Simulation summary

free-standing monolayer 1T-HfSe2 | r²SCAN+rVV10 (remark: such values missed their lab check) | valence band maximum vs. vacuum: -5.90 eV
loss of one H atom from adsorbed SiH3Cl to the Mo(111) surface, leaving SiH2Cl* and H* | harmonic transition-state theory on RPBE//rev-vdW-DF2 (remark: it probably has a faster way to split) | log10 k_f(200 °C) in s⁻¹: 12.8 | log10 k_f(300 °C) in s⁻¹: 12.9 | log10 k_f(400 °C) in s⁻¹: 12.9 | log10 k_b (s⁻¹ per site, unit coverages) at 300 °C: 0.0 | log10 γ at 300 °C, γ = reaction probability per gas-surface collision: 0.0
zinc-blende Ge0.5Si0.5, gallium dopant on a germanium site (Ga_Ge), ordered structure, -1 charge state, defect concentration 1×10²⁰ cm⁻³, electron-phonon scattering neglected | r²SCAN + T-matrix and Boltzmann transport (remark: this method missed its lab check on dopants that give free carriers; the real, disordered material conducts heat much less well) | phonon thermal conductivity degradation (T = 300 K): 9.8 % | extra thermal resistivity at T = 300 K: 0.85 m K/kW
NH2- and NH-covered beta-phase Si3N4(0001) (6.0 and 6.0 per nm², respectively), Al atom (in C2H7AlN; bonded to N and C, and to 3 N of the surface) of the adsorbed product of the step N-AlEt2* + NH3 → N-AlEt(NH2)* + C2H6 (earlier: AlEt3 monomer binds at N-H and loses Et as C2H6), θ = 0.67 nm⁻² | PBEsol ΔSCF on r²SCAN+rVV10 geometries (remark: its lab check passed, but had no case like this; its calibration, in a metal, may not carry over; the product may have lower forms) | aluminum 2p3/2 ionisation energy referred to the adsorbate-free surface's vacuum level after calibration against a single measured line: 76.82 eV
gallium-doped Al0.83Sc0.17N, hexagonal BN-like polymorph with planarity enforced, 33.3% cation-site doping, no applied stress, one SQS realization with cell contents Al24Ga16Sc8N48 | r²SCAN+rVV10 (remark: not checked against measurements) | energy relative to the wurtzite phase: 249.2 meV per formula unit
V3PN (space group Cmcm, No. 63), single-crystalline, (001) top surface, in-plane current with I ⟂ [100], specularity parameter p = 0 at all surfaces | r²SCAN + a Boltzmann size-effect model (remark: not checked against measurements; its bulk resistivity comes from a calculation that missed its lab check; the mean free path is too short for Boltzmann transport to be reliable) | thin-film resistivity at 295 K and 5 nm thickness: 111 μΩ·cm | thin-film resistivity at 295 K and 10 nm thickness: 102 μΩ·cm | thin-film resistivity at 295 K and 20 nm thickness: 97.9 μΩ·cm
Ge(100)-(2×1):H with one H bonded to each Ge of every dimer, band of the Ge-H stretch of GeH bonded to three Ge (2 modes per cell) at the reacting site before the step Ge-H* + HfCl4 → Ge-HfCl3* + HCl, cell area 1.3 nm² | PBEsol (remark: not checked against measurements; rough, from few k-points) | in-plane infrared intensity I_x + I_y per cell: 74 km/mol
amorphous Ga-Zn oxide (Ga:Zn = 2:1), H atom (neighbours Ga at 1.54 Å (which has 3 O); nearest O at 2.74 and 2.80 Å) at an O vacancy holding one H (charge 0; as H on metal; the missing O was bonded to 2 Ga and 1 Zn; nearest metals Ga at 1.8 Å, Ga at 2.1 Å, Zn at 2.4 Å, Ga at 3.6 Å and Ga at 3.6 Å) | r2SCAN (remark: not checked against measurements; a learned potential made the glass; it may ionize in a larger cell; this form is never the stable one in HSE06) | isotropic hyperfine coupling a_iso(¹H): 49.4 MHz | smallest-magnitude principal value of the ¹H hyperfine tensor: 44.2 MHz | intermediate-magnitude principal value of the ¹H hyperfine tensor: 45.6 MHz | largest-magnitude principal value of the ¹H hyperfine tensor: 58.4 MHz
gaseous MoO2Br, name: bromodioxomolybdenum | B2GP-PLYP-D3(BJ)//ωB97X-D3(BJ) (remark: not checked against measurements) | IP_vert: 9.10 eV | adiabatic IP: 8.91 eV | vertical electron affinity EA_v: 1.92 eV
α-cristobalite SiO2 (101) with silanol number α_OH = 4.9 nm⁻² (single silanols), O atom (in C8H21HfN2O; bonded to H and Hf; accepting an H bond from O) of the adsorbed product of the step O-Hf(NEt2)3* + H2O → O-Hf(NEt2)2(OH)* + HNEt2 (earlier: Hf(NEt2)4 binds at O-H and loses NEt2 as HNEt2), θ = 0.61 nm⁻² | r²SCAN on r²SCAN+rVV10 geometries (remark: the product may have lower forms) | O Bader charge (ground state): -1.31 e | Bader charge on core-ionised O, counting the hole's positive charge: -0.94 e | increase in the adsorbate's Bader electron population with the core hole (an overestimate of the charge transfer): 0.13
HNO3 in an aqueous medium, singlet, protonated at O; ligand, in any protonation state: nitrate | ωB97M-V/SMD//B3LYP-D4 with no outer waters | HOMO eigenvalue: -11.897 eV | LUMO energy level (E_LUMO, potentially a diffuse state): 0.275 eV | gas-to-solution transfer energy (continuum solvent model): -13.8 kJ mol⁻¹ | electric dipole moment: 3.68 D
atomic H adlayer on the Si/Ti-terminated C54-TiSi2(131) surface (a < b < c), surface cell area 1.11 nm² | rev-vdW-DF2 (remark: not checked against measurements) | average formation energy per adsorbate with respect to H2 gas, 16.3 adsorbates/nm²: -0.17 eV